First-principles data

We ran GGA-PBEsol on Ti2VC2Si in P3m1 and found that its formation energy per atom is -0.82 eV per atom.
We ran r²SCAN on ilmenite-type CuVO3 in R-3 and found that its formation energy per atom is -1.96 eV per atom.
We ran r2SCAN+SOC on HfTiAu in P4/nmm and found that its formation energy per atom is -0.44 eV per atom.
We ran PET-OMat-S (machine-learned potential) on ordered KCaP0.5As0.5 in P4mm and found that its formation energy per atom is -0.82 eV per atom.
When TaZr3CN3 in Pmm2 is calculated with HSE, the formation energy per atom is -1.51 eV per atom.
When Zn3Se2S in Cmc2_1 is calculated with SOGGA11, the formation energy per atom is -0.60 eV per atom.
When Mg2In in Immm is calculated with GGA-PBEsol, the formation energy per atom is -0.10 eV per atom.
We ran BLYP on Li2SrSnSe4 in I-42m and found that its formation energy per atom is -1.28 eV per atom.